Formula; Space group; Functional; Energy of mixing from Pt3Sn and Pt3Pb in the Pm-3m structure [meV/atom]
Pt12SnPb3; Im-3m; vdW-DF2; 0.523